Simulation summary

When an O atom (bonded to 1 Ga and 3 Zn; 2.84 Å from the defect) at an O vacancy holding one H (charge -1; as H on metal; the missing O was bonded to 1 Ga and 3 Zn; nearest metals Zn at 2.0 Å, Ga at 2.0 Å, In at 2.1 Å, Zn at 2.8 Å and Ga at 2.9 Å) in InGaZnO4 quenched into the amorphous state at 3 K ps⁻¹ is calculated with LAK on r²SCAN geometries (remark: such values missed their lab check; a learned potential made the glass; metals trap two of the electrons, and in HSE06 such forms are almost never as stable as charge +1), the ¹⁷O quadrupole coupling constant (C_Q) is -2.08 MHz.